Simulation summary

Task: estimate the r2SCAN meta-GGA result for rutile iridium oxide.
Answer: Ir 5d PDOS at E_F (states/eV/Ir atom) 0.79 and O 2p PDOS at E_F (states/eV/O atom) 0.29

Q: What does r2SCAN meta-GGA give for intermetallic Ba2PdPtZn6 [Fm-3m]?
A: The ΔE_f is -0.4 eV/atom.

Task: estimate the r2SCAN meta-GGA result for the uranium platinum silicide UPt2Si2 [C2/m].
Answer: N(E_F) 0.49 per eV per atom

Task: estimate the r2SCAN+U result for NaBaMoF6 [P312].
Answer: magnetization M 0.3 μ_B/atom